Formula	Symmetry	Case	Theory	Remark	Result
BaPbHgO2Br2	Cm	Cu substituting for Hg, 1 in 4	DD-RSH-CAM	-	theoretical highest occupied to lowest unoccupied eigenvalue gap 4.572 eV; total spin moment per cell 1 μB; largest single-site spin moment (m_max) 0.861 μB
monoclinic ordered Si0.5Sn0.5	C2, no. 5	neutral tin vacancy defect (VSn) (site 3 of 3), supercell of 30 atoms	DFT-LDA	-	theoretical highest occupied to lowest unoccupied eigenvalue gap 0.000 eV
monoclinic In4NPAs2	Pm, no. 6	-	vdW-DF2	-	theoretical highest occupied to lowest unoccupied eigenvalue gap 0.000 eV
rhombohedral ordered Ga0.75Al0.25P0.625Sb0.375	R3m, no. 160	sulfur dopant on a phosphorus site (SP) (site 1 of 5), 6.67% S doping	HSE06 hybrid DFT	-	theoretical highest occupied to lowest unoccupied eigenvalue gap 0.000 eV
monoclinic Hg3Se2Te	Cc, no. 9	antimony dopant on a tellurium site (SbTe), 1-in-6 replacement	DFT (PBEsol)	-	theoretical highest occupied to lowest unoccupied eigenvalue gap 0.000 eV
HfCl2Br2	P2/c	Se substituting for Br, 1 in 12	PBE0	-	theoretical highest occupied to lowest unoccupied eigenvalue gap 2.407 eV; total spin moment per cell 1 μB; largest single-site spin moment (m_max) 0.581 μB
gamma-WO3	-	lutetium dopant on a tungsten site (LuW) (site 2 of 2), 1-in-8 replacement	HSE06 hybrid DFT	-	theoretical highest occupied to lowest unoccupied eigenvalue gap 1.722 eV; total spin moment per cell 3 μB; largest single-site spin moment (m_max) 0.767 μB
tetragonal ordered BeS0.5Se0.5	I-42d, no. 122	antimony dopant on a sulfur site (SbS), 1-in-8 replacement	HSE06 hybrid DFT	-	theoretical highest occupied to lowest unoccupied eigenvalue gap 0.000 eV
monoclinic AlIn5As3Sb3	Pm, no. 6	neutral indium vacancy defect (VIn) (site 1 of 5), supercell of 24 atoms	HSE06 hybrid DFT	-	theoretical highest occupied to lowest unoccupied eigenvalue gap 0.000 eV
orthorhombic ScAgSnS4 (scandium silver tin sulfide)	Imma, no. 74	aluminum dopant on a tin site (AlSn), 1-in-4 replacement	HSE06 hybrid DFT	doubtful: a missing or small moment may come from starting with too little spin, or none	theoretical highest occupied to lowest unoccupied eigenvalue gap 0.000 eV
monoclinic KH3Cu2P2O8F2	C2/m, no. 12	neutral oxygen vacancy defect (VO) (site 3 of 3), supercell of 36 atoms	DD-RSH-CAM	-	theoretical highest occupied to lowest unoccupied eigenvalue gap 6.924 eV; total spin moment per cell 4 μB; largest single-site spin moment (m_max) 0.905 μB
trigonal In6PAs2Sb3	P3m1, no. 156	silicon dopant on an arsenic site (SiAs) (site 2 of 2), 1-in-6 replacement	DFT (PBEsol)	-	theoretical highest occupied to lowest unoccupied eigenvalue gap 0.000 eV